Formula & Space group & Case & Method & Remark & Result \\
\hline
Fe5Al2Si(1 0 0) surface & I4/mmm & Fe5Al2Si termination above Fe5Al2Si & r2SCAN meta-GGA & - & vacuum work function 4.66 eV \\
Sr2NbN3(1 0 -1) surface & C2/c & SrNb termination above N, from the bulk band edges & r2SCAN meta-GGA & - & conduction band minimum below the vacuum level 0.19 eV \\
Chevrel-phase SrMo6S8(11-20) surface & - & S termination above S & r2SCAN meta-GGA & - & surface relaxation Δz of the outer S atoms (relative to the slab center, outward positive) 0.05 Å \\
m-ZrO2 & - & Cl-Sc pair (Cl_O–Sc_Zr) & r2SCAN meta-GGA & - & metastable (+3/+2) CTL above the VBM -0.42 eV; metastable (+2/+1) CTL above the VBM 0.21 eV; metastable (+1/0) CTL above the VBM 0.09 eV \\
ordered In0.125Al0.875N & Cm & Ni substitutional on In (Ni_In), in equilibrium with the phases into which the crystal would decompose & r2SCAN with HSE06 band edges & - & ΔHf (EF = E_VBM + Eg/2) 1.78 eV \\
cubic perovskite SrSiO3 & - & Sr interstitial (Sr_i), in the growth that favours it most & r2SCAN with HSE06 band edges & further charges may be stable & E_f(q = +2, EF = E_VBM) 7.26 eV \\
Li3BS3 & Pnma & N substitutional on S (N_S), site 8d at 0.08 0.59 0.24 & r2SCAN with HSE06 band edges & - & zero-phonon line for electron capture in charge state 0 2.48 eV; dFC (electron capture, initial charge state 0) 1.37 eV; mean energy of the phonons coupled to electron capture by a center of charge 0 49 meV; lower bound on the electron–phonon coupling strength (Huang–Rhys S) for electron capture at defect charge 0 28.2; classical electron capture barrier ΔEb (initial charge 0) 0.22 eV; vertical emission energy for radiative electron capture by the 0 state 1.11 eV \\
BaSi7N10(1 0 -1) surface & Pc & a half layer of Si termination above N, from the bulk band edges & r2SCAN meta-GGA & - & conduction band minimum below the vacuum level 2.06 eV \\
ordered Hg0.25Cd0.75Se & P-43m & H interstitial (H_i), in the growth that favours it most & r2SCAN+rVV10 with HSE06 band edges & - & E_f(q = +1, EF = E_VBM) 0.55 eV; E_f(q = 0, EF = E_VBM) 1.61 eV \\
Li4WO5 & P-1 & H interstitial (H_i) & r2SCAN with HSE06 band edges & further charges may be stable & E_ZPL (hole capture, initial charge 0) 3.75 eV; lattice reorganization energy λ (h⁺ capture, initial q = 0) 1.12 eV; ⟨ħω⟩ (h⁺ capture, initial q = 0) 85 meV; lower bound on the HR factor for hole capture at charge 0 13.2; classical activation barrier to radiationless hole capture at a centre of charge 0 1.54 eV; emission peak energy for radiative hole capture in charge state 0 2.63 eV \\
Magnéli phase V3O5(0 0 1) surface & P2/c & a half layer of O termination above 2 O and 2 V, from the bulk band edges & r2SCAN+U & - & ionisation energy 5.05 eV \\
Sc2(SeO3)(SeO4)(TeO3) & P21/c & (1 0 0)-oriented surface, a half layer of O termination above a half layer of O and Te, from the bulk band edges & HSE06 hybrid DFT & - & ionisation energy 8.09 eV \\